DFT results

a-SiO2 with Si-CH3 species at an areal density of 4.1 nm⁻², etch step (*O)3Si(CH3) + HF(g) + NH3(g) → (*O)3SiF + CH4(g) + NH3(g) (HF replacing CH3, with NH3 as the proton's relay), Si site with initial Si-O bond lengths of 1.62, 1.64 and 1.67 Å and Si-C of 1.85 Å, cleavage of the 1.85 Å bond, 1.45 nm² surface cell | r2SCAN+rVV10 (remark: may include the release of crowding strain; one patch of a glass that a learned potential made; one site of one small amorphous model) | calculated gap of the thin slab with its surface states (after the step, with any gaseous product gone) 6.20 eV
F-terminated Si(100)-(2×1) (one F per dimer atom), etch step (*Si)2(*SiF)SiF + H2O(g) → (*Si)2(*SiF)Si(OH) + HF(g) (H2O replacing F), simulation cell of 1.18 nm² | HSE06-D3(BJ)//r2SCAN+rVV10 (remark: its k-points omit Γ, so the gap may be too wide) | calculated gap of the thin slab with its surface states (before the step) 1.88 eV | highest occupied level of the slab (before the step, relative to vacuum) -7.12 eV | lowest unoccupied level of the slab (before the step, relative to vacuum) -5.24 eV | calculated gap of the thin slab with its surface states (at the transition state) 1.88 eV | calculated gap of the thin slab with its surface states (after the step, with any gaseous product gone) 1.88 eV | highest occupied level of the slab (after the step, with any gaseous product gone, relative to vacuum) -6.76 eV
NH2/NH-terminated β-Si3N4(0001) (6.0 NH2/nm², 6.0 NH/nm²), etch step (*N)2(*NH)Si(OH) + HCl(g) → (*N)2(*NH)SiCl + H2O(g) (HCl replacing OH), simulation cell of 1.50 nm² | HSE06-D3(BJ)//r2SCAN+rVV10 | calculated gap of the thin slab with its surface states (before the step) 4.39 eV | highest occupied level of the slab (before the step, relative to vacuum) -5.08 eV | lowest unoccupied level of the slab (before the step, relative to vacuum) -0.69 eV | calculated gap of the thin slab with its surface states (at the transition state) 4.24 eV | calculated gap of the thin slab with its surface states (after the step, with any gaseous product gone) 4.36 eV | highest occupied level of the slab (after the step, with any gaseous product gone, relative to vacuum) -5.13 eV